pristine AlN(10-10) after adsorption of 2.2 HBr/nm², cell area 0.93 nm² | r2SCAN+rVV10 | change in vacuum level on surface modification, aligned to the potential in the slab interior: 0.99 eV
fluorinated bixbyite In2O3(111) with a bridging F density of 3.4 nm⁻², after 2-for-1 replacement of 3.4 O nm⁻² by F, cell area 1.78 nm² | RPBE//r2SCAN+rVV10 (remark: a rebuilt layer, which a real surface needn't reach) | change in vacuum level on surface modification, aligned to the potential in the slab interior: 0.31 eV
a rearranged form of hydroxylated hexagonal La2O3(0001), with OH, after adsorbing 5.0 HF per nm², 1.20 nm² cell | RPBE//r2SCAN+rVV10 (remark: a rebuilt layer, which a real surface needn't reach) | change in vacuum level on surface modification, aligned to the potential in the slab interior: 0.71 eV
reorganized amorphous SiO2 surface with F after removal of 0.7 O/nm² and addition of 2 F in place of each, cell area 1.45 nm² | HSE06//r2SCAN+rVV10 (remark: one patch of a glass that a learned potential made) | change in vacuum level on surface modification, aligned to the potential in the slab interior: -0.01 eV
amorphous InGaZnO4 with 0.9 oxygen atoms per nm² of its clean surface exchanged for bromine at 2 Br per O, cell area 1.16 nm² | HSE06//r2SCAN+rVV10 (remark: one patch of a glass that a learned potential made) | change in vacuum level on surface modification, aligned to the potential in the slab interior: 0.13 eV
rearranged surface-fluorinated wz-ZnO(10-10) slab bearing F, with a further 2 F substituted for each of 3.0 O atoms per nm², cell area 1.34 nm² | RPBE//r2SCAN+rVV10 (remark: a rebuilt layer, which a real surface needn't reach) | change in vacuum level on surface modification, aligned to the potential in the slab interior: 0.12 eV
initially clean (0001) facet of α-phase Al2O3 with HCl adsorbed to a surface density of 7.3 × 10¹⁴ molecules/cm², cell area 1.37 nm² | r2SCAN+rVV10 (remark: a rebuilt layer, which a real surface needn't reach) | change in vacuum level on surface modification, aligned to the potential in the slab interior: 2.50 eV
surface obtained by adsorbing 7.5 HBr per nm² on bare a-HfO2, cell area 1.20 nm² | r2SCAN+rVV10 (remark: a rebuilt layer, which a real surface needn't reach; one patch of a glass that a learned potential made) | change in vacuum level on surface modification, aligned to the potential in the slab interior: 1.14 eV
rearranged form of bare β-Si3N4(0001), after replacing 2 N by 3 O at 1.3 places per nm², cell area 1.50 nm² | RPBE//r2SCAN+rVV10 (remark: a rebuilt layer, which a real surface needn't reach) | change in vacuum level on surface modification, aligned to the potential in the slab interior: 0.08 eV
amorphous Ta2O5 with OH (rearranged, 4.7 HF adsorbed per nm²), cell area 1.27 nm² | r2SCAN+rVV10 (remark: a rebuilt layer, which a real surface needn't reach; one patch of a glass that a learned potential made) | change in vacuum level on surface modification, aligned to the potential in the slab interior: 0.91 eV
Si(100)-(2×1) surface with every dimer terminated by one H per atom, loaded with 0.8 HF/nm², cell area 1.18 nm² | rev-vdW-DF2//r2SCAN+rVV10 (remark: a rebuilt layer, which a real surface needn't reach; r2SCAN+rVV10 missed its lab check on level shifts) | change in vacuum level on surface modification, aligned to the potential in the slab interior: 0.15 eV
initially bare rutile SnO2(110) surface at HCl coverage of 4.7 nm⁻², cell area 1.29 nm² | rev-vdW-DF2//r2SCAN+rVV10 (remark: sensitive to the slab's thickness) | change in vacuum level on surface modification, aligned to the potential in the slab interior: 0.00 eV